First-principles data

transition-state theory on r²SCAN+rVV10 run on a-HfO2 (6.7 OH/nm²), reaction C5H13O3Si* + H2 → C5H14O3Si + H* at a full inhibitor layer of trimethoxy(propyl)silane (bound by Si(nPr)(OMe)3 + H* → SiC5H13O2* + CH4O; 2.5 per nm²), 1.19 nm² periodic slab, gas held at 10 Pa (remark: this method missed its lab check on layers' densities and losses; one patch of a glass that a learned potential made; the reference surface relaxed to a lower form; with estimated vibrations) finished: −kB d ln k_des/d(1/T) of the gaseous product at 250 °C = 1.12 eV, log₁₀ of the Arrhenius prefactor for desorption of the gaseous reaction product, in s⁻¹, at 250 °C = 21.3, log10(k_des/s⁻¹) of the gaseous product at 250 °C = 10.5
transition-state theory on r²SCAN+rVV10 run on clean Mo(110), reaction C5H7N2* + H2 → IMe + H* at a full inhibitor layer of 1,3-dimethylimidazol-2-ylidene (bound by IMe → C5H7N2* + ½ H2; 2.6 per nm²), 1.54 nm² periodic slab, gas held at 10 Pa (remark: this method missed its lab check on layers' densities and losses) finished: −kB d ln k_des/d(1/T) of the gaseous product at 250 °C = 2.97 eV, log₁₀ of the Arrhenius prefactor for desorption of the gaseous reaction product, in s⁻¹, at 250 °C = 19.6, log10(k_des/s⁻¹) of the gaseous product at 250 °C = -9.0